DFT-HSE06 run on CsKLi₂O₂ (cesium potassium lithium oxide) (#8) finished: ΔEf = -1.36 eV per atom
DFT-HSE06 run on CaSn₂S₃ (calcium tin sulfide) (#164) finished: ΔEf = -0.98 eV per atom
WC run on B₂NP (#115) finished: ΔEf = -0.38 eV per atom
r²SCAN-L run on NbZr4Zn3 (P4/mmm) finished: ΔEf = -0.19 eV per atom
DFT-PBEsol run on c-Zr₃N₄ finished: ΔEf = -1.68 eV per atom
DFT (LDA) run on CaLa2Ga3 (P4/mmm) finished: ΔEf = -0.53 eV per atom
DFT-PBEsol run on ZrTiSSe₃ (#156) (remark: doubtful: it includes the strain energy of another functional's geometry) finished: ΔEf = -1.29 eV per atom
PET-MAD-S 1.6 (machine-learned potential) run on Ba2As (I4/mmm) finished: ΔEf = -1.09 eV per atom
PBEsol+D3(BJ) run on HgAg₂GeTe₂S₂ (#5) (remark: doubtful: it includes the strain energy of another functional's geometry) finished: ΔEf = -0.09 eV per atom
vdW-DF2 run on CuGe₂P₃ (#44) finished: ΔEf = -0.09 eV per atom
r²SCAN+SOC run on BeZnCd₄S₆ (beryllium zinc cadmium sulfide) (#8) finished: ΔEf = -0.91 eV per atom
RPA@r²SCAN run on ZnCu₂SiO₄ (#12) finished: ΔEf = -1.69 eV per atom